{"compound": "tetragonal CaAu4Cd2", "space_group": "#139", "system": "r2SCAN structure", "method": "r²SCAN + SOC + Boltzmann transport with a constant mean free path", "remark": "not checked against measurements", "transverse orbital magnetoresistance ratio averaged over three axes for field times mean free path of 100 T nm [%]": 3.2, "transverse orbital magnetoresistance ratio averaged over three axes for field times mean free path of 1000 T nm [%]": 66, "orbital Δρ/ρ (B ∥ I, three-axis average, Bℓ = 100 T nm) [%]": 1.8, "orbital Δρ/ρ (B ∥ I, three-axis average, Bℓ = 1000 T nm) [%]": 24}
{"compound": "orthorhombic HfIrGe", "space_group": "#62", "system": "r2SCAN structure, axes b < a < c", "method": "HSE06 + Boltzmann transport with a constant mean free path", "remark": "not checked against measurements", "transverse orbital magnetoresistance ratio averaged over three axes for field times mean free path of 100 T nm [%]": 0.91, "transverse orbital magnetoresistance ratio averaged over three axes for field times mean free path of 1000 T nm [%]": 32, "orbital Δρ/ρ (B ∥ I, three-axis average, Bℓ = 100 T nm) [%]": 0.69, "orbital Δρ/ρ (B ∥ I, three-axis average, Bℓ = 1000 T nm) [%]": 19}
{"compound": "tetragonal LiRhSn4", "space_group": "#140", "system": "r2SCAN structure", "method": "LAK + Boltzmann transport with a constant mean free path", "remark": "not checked against measurements", "transverse orbital magnetoresistance ratio averaged over three axes for field times mean free path of 100 T nm [%]": 5.1, "transverse orbital magnetoresistance ratio averaged over three axes for field times mean free path of 1000 T nm [%]": 140, "orbital Δρ/ρ (B ∥ I, three-axis average, Bℓ = 100 T nm) [%]": 2.7, "orbital Δρ/ρ (B ∥ I, three-axis average, Bℓ = 1000 T nm) [%]": 29}
{"compound": "cubic Y6Pt13Al4", "space_group": "#229", "system": "r2SCAN structure", "method": "HSE06 + Boltzmann transport with a constant mean free path", "remark": "not checked against measurements", "transverse orbital magnetoresistance ratio averaged over three axes for field times mean free path of 100 T nm [%]": 2.7, "transverse orbital magnetoresistance ratio averaged over three axes for field times mean free path of 1000 T nm [%]": 58, "orbital Δρ/ρ (B ∥ I, three-axis average, Bℓ = 100 T nm) [%]": 1.4, "orbital Δρ/ρ (B ∥ I, three-axis average, Bℓ = 1000 T nm) [%]": 29}
{"compound": "Chevrel-phase Mo3S4", "system": "r2SCAN structure", "method": "PBEsol + Boltzmann transport with a constant mean free path", "remark": "not checked against measurements", "transverse orbital magnetoresistance ratio averaged over three axes for field times mean free path of 100 T nm [%]": 1.9, "transverse orbital magnetoresistance ratio averaged over three axes for field times mean free path of 1000 T nm [%]": 53, "orbital Δρ/ρ (B ∥ I, three-axis average, Bℓ = 100 T nm) [%]": 0.98, "orbital Δρ/ρ (B ∥ I, three-axis average, Bℓ = 1000 T nm) [%]": 23}
{"compound": "stage-1 LiC6", "system": "r2SCAN structure", "method": "LAK + Boltzmann transport with a constant mean free path", "remark": "not checked against measurements", "transverse orbital magnetoresistance ratio averaged over three axes for field times mean free path of 100 T nm [%]": 0.50, "transverse orbital magnetoresistance ratio averaged over three axes for field times mean free path of 1000 T nm [%]": 15, "orbital Δρ/ρ (B ∥ I, three-axis average, Bℓ = 100 T nm) [%]": 0.12, "orbital Δρ/ρ (B ∥ I, three-axis average, Bℓ = 1000 T nm) [%]": 4.9}
{"compound": "orthorhombic Y3WB7", "space_group": "#63", "system": "r2SCAN structure, axes a < c < b", "method": "HSE06 + Boltzmann transport with a constant mean free path", "remark": "not checked against measurements", "transverse orbital magnetoresistance ratio averaged over three axes for field times mean free path of 100 T nm [%]": 8.0, "transverse orbital magnetoresistance ratio averaged over three axes for field times mean free path of 1000 T nm [%]": 220, "orbital Δρ/ρ (B ∥ I, three-axis average, Bℓ = 100 T nm) [%]": 3.9, "orbital Δρ/ρ (B ∥ I, three-axis average, Bℓ = 1000 T nm) [%]": 43}
{"compound": "C14 Laves phase CsNa2", "space_group": "P63/mmc", "system": "r2SCAN structure", "method": "r²SCAN + SOC + Boltzmann transport with a constant mean free path", "remark": "not checked against measurements", "transverse orbital magnetoresistance ratio averaged over three axes for field times mean free path of 100 T nm [%]": 4.9, "transverse orbital magnetoresistance ratio averaged over three axes for field times mean free path of 1000 T nm [%]": 96, "orbital Δρ/ρ (B ∥ I, three-axis average, Bℓ = 100 T nm) [%]": 0.74, "orbital Δρ/ρ (B ∥ I, three-axis average, Bℓ = 1000 T nm) [%]": 8.3}